formula	space group	system	functional	remark	result
tetragonal platinum monosulfide	P42/mmc	substitutional As on the S site (As_S)	r2SCAN with HSE06 band edges	-	transition level above valence band (0/-1) 0.08 eV; transition level below conduction band (0/-1) 1.58 eV
Sr2AlGeP	P21/m	Ge vacancy	r2SCAN+rVV10 with HSE06 band edges	further charges may be stable	transition level above valence band (+2/+1) 0.27 eV; transition level below conduction band (+2/+1) 0.41 eV; transition level above valence band (+1/0) 0.51 eV; transition level below conduction band (+1/0) 0.18 eV
rutile ZnF2	P42/mnm	interstitial H	r2SCAN with HSE06 band edges	-	transition level above valence band (+1/-1) 5.09 eV; transition level below conduction band (+1/-1) 1.06 eV
rhombohedral CdGa4As4Se	R3m	substitutional Si on the Ga site (Si_Ga), crystallographic site 3a located at 0, 0, 0.4	DD-RSH-CAM	-	transition level above valence band (+1/0) 1.29 eV; transition level below conduction band (+1/0) 0.00 eV
yttrium orthoaluminate perovskite	-	substitutional Zr on the Y site (Zr_Y)	r2SCAN with HSE06 band edges	-	transition level above valence band (+1/0) 5.53 eV; transition level below conduction band (+1/0) 1.83 eV; transition level above valence band (0/-1) 6.39 eV; transition level below conduction band (0/-1) 0.97 eV; transition level above valence band (-1/-2) 7.13 eV; transition level below conduction band (-1/-2) 0.23 eV
monoclinic wolframite scandium niobate	-	H interstitial defect (H_i)	r2SCAN with HSE06 band edges	further charges may be stable	transition level above valence band (+1/0) 4.36 eV; transition level below conduction band (+1/0) 0.77 eV
RbH2PO3	P21/c	F on O's site, site 4e at 0.45 0.51 0.85	HSE06	further charges may be stable	transition level above valence band (+1/-1) 4.91 eV; transition level below conduction band (+1/-1) 3.19 eV
triclinic Ru3Al2Si3	P-1	Ru self-interstitial (Ru_i)	HSE06	further charges may be stable	transition level above valence band (+1/0) 0.04 eV; transition level below conduction band (+1/0) 0.56 eV; transition level above valence band (0/-1) 0.25 eV; transition level below conduction band (0/-1) 0.35 eV